Al4Ir5Hf [P4/mmm, tetragonal], iridium-site ruthenium (RuIr) (13-fold site), substitution level 1/20 by PBEsol -> average DOS within approximately ±0.4 eV of the Fermi level 0.232 states/eV per atom
Ba3Ru2ZnO9 [P-3m1] by WC (remark: doubtful: the average over energy may be far from the value at the Fermi level itself, and can even change the other way) -> average DOS within approximately ±0.4 eV of the Fermi level 0.620 states/eV per atom
WTiSiC3 [P3m1], N substituting for C (next to 1 Ti and 3 W), 1 in 12 by MS-PBEl -> average DOS within approximately ±0.4 eV of the Fermi level 0.296 states/eV per atom
Sc7CBr12 [R3, rhombohedral], scandium-site bismuth (BiSc) (6-fold site), Bi doping level: 7.14% by LDA (remark: doubtful: a missing or small moment may come from starting with too little spin, or none) -> average DOS within approximately ±0.4 eV of the Fermi level 0.417 states/eV per atom